Within r²SCAN+rVV10, Na2Sr3YCuZn4Si5 (R3m) is found to have a rigidity modulus of 39 GPa and a Young modulus of 91 GPa.

Al2 Li2 O16 Te1 W3 (#1) was studied in DFT (r2SCAN), where its rigidity modulus equals 77 GPa and its Young modulus equals 195 GPa.

Within r²SCAN+rVV10, In2 Sc3 Te6 (#12) is found to have a rigidity modulus of 23 GPa and a Young modulus of 58 GPa.

PtGeTe (Pca21) was studied in r²SCAN+rVV10, where its rigidity modulus equals 74 GPa and its Young modulus equals 186 GPa.

Zr4N3 (C2/m) was studied in DFT (r2SCAN), where its rigidity modulus equals 111 GPa and its Young modulus equals 284 GPa.

La1 O1 Sb1 Zn1 (#129) was studied in r²SCAN+rVV10, where its rigidity modulus equals 29 GPa and its Young modulus equals 76 GPa.

Within r²SCAN+rVV10, Ba2MgSe3 (Pnma) is found to have a rigidity modulus of 24 GPa and a Young modulus of 60 GPa.

Within r²SCAN+rVV10, Al5 Li1 Mg2 Te10 (#82) is found to have a rigidity modulus of 16 GPa and a Young modulus of 41 GPa.

C3 Hg2 Zr4 (#164) was studied in DFT (r2SCAN), where its rigidity modulus equals 68 GPa and its Young modulus equals 176 GPa.

Si1 Tc2 Ti1 (#225) was studied in DFT (r2SCAN), where its rigidity modulus equals 93 GPa and its Young modulus equals 248 GPa.

Within DFT (r2SCAN), N12 Zr11 (#164) is found to have a rigidity modulus of 127 GPa and a Young modulus of 325 GPa.

Al4 Ge1 O8 (#12) was studied in DFT (r2SCAN), where its rigidity modulus equals 109 GPa and its Young modulus equals 276 GPa.

C2 Hf3 N2 Ti1 (#166) was studied in DFT (r2SCAN), where its rigidity modulus equals 192 GPa and its Young modulus equals 461 GPa.

Within DFT (r2SCAN), Ru7 Ta1 (#187) is found to have a rigidity modulus of 162 GPa and a Young modulus of 415 GPa.

Within DFT (r2SCAN), B1 O4 V1 (#82) is found to have a rigidity modulus of 24 GPa and a Young modulus of 52 GPa.

Within DFT (r2SCAN), C5 Sc4 Ta2 (#164) is found to have a rigidity modulus of 102 GPa and a Young modulus of 253 GPa.